Simulation summary

Formula; Space group; System; Functional; Remark; Result
gaseous TaF2(OH)⁻; -; doublet, anion of: difluoro(hydroxo)tantalum; ωB97X-D3(BJ); -; "ZPE 0.434 eV; lowest harmonic frequency 113 cm^-1; highest harmonic frequency ω_max 3727 cm^-1"
Pd adatom on freestanding 1H-MoS2 (monolayer, ε = 2% biaxial tension) with one S vacancy on each side, nearest to each other; -; -; r2SCAN+rVV10; not checked against measurements; cross-layer diffusion barrier starting at the landing site 2.49 eV
hafnium zirconate; P2_1; P at the O position, an ordered alloy, on the 2a site with 2 Zr + 1 Hf + 1 O neighbours at a mean 2.21 Å; r2SCAN with HSE06 band edges; this method missed its lab check on levels; "zero-phonon line (ZPL) for hole capture at q = -1 3.12 eV; structural relaxation energy after a defect of charge -1 captures a hole 0.88 eV; average vibrational quantum for hole capture by a center of charge -1 58 meV; lower bound on the Huang–Rhys factor S for hole capture in charge state -1 15.2; crossing-point barrier for nonradiative multiphonon hole capture by the center in charge state -1 1.41 eV; spectral width of the emission at room temperature (h⁺ capture, initial q = -1) 0.59 eV"
Al,F-codoped polar orthorhombic ZrO2 (Pca2₁) with Al on 3.12% of cation sites and F on 1.56% of anion sites; -; stress-free, one quasi-random Zr31AlO63F cell, single domain, axis 1 the long one and 3 along the polarization as counted from fluorite; DFT (PBEsol); not checked against measurements; "C44 79 GPa; C55 78 GPa; C66 112 GPa"
pristine Pt(111); -; "MoO2Cl2 adsorbed on a full inhibitor layer of aniline (bound by aniline → aniline*; 1.8 per nm²), less one molecule per cell,, 1.67 nm² cell"; r2SCAN+rVV10; -; "shortest distance from the molecule's O to the surface's Pt 2.19 Å; shortest distance from the molecule's Cl to the surface's Pt 2.37 Å; shortest distance from the molecule's Mo to the surface's Pt 2.50 Å; height of the precursor Mo atom above the topmost heavy atom of the undisturbed layer -0.4 Å; net Bader charge on the adsorbed molecule -0.52 e"
gas-phase reaction AlCl2(OPh) → AlCl2 + OPh; -; -; a collision-limit estimate on r2SCAN-D4//PBE0-D3(BJ); not checked against measurements; "log10 k∞ (s⁻¹), upper bound, 200 °C -22.5; log10 k∞ (s⁻¹), upper bound, 300 °C -15.3; log10 k∞ (s⁻¹), upper bound, 400 °C -10.2"
charge-compensated Ba-doped HfO2, space group Pbcn (No. 60), 3.12% cation-site doping, 1.56% of O sites vacant; -; clamped to the polar phase's (001) plane at -3% biaxial strain, in its own lowest orientation, one quasi-random Hf31BaO63 cell; DFT (PBEsol); not checked against measurements; theoretical band gap Eg (counting any defect levels) 4.01 eV
free-standing single layer of 1T-SnS2 with one adsorbed potassium atom; -; -; dielectric-dependent range-separated hybrid r2SCAN; "a shallow level, mostly set by the cell's size; depends on the cell's size; such values missed their lab check"; "E(0/+) - E_VBM 2.73 eV; E_CBM - E(0/+) 0.86 eV; defect level ε(+1/0) with respect to the vacuum level -5.30 eV"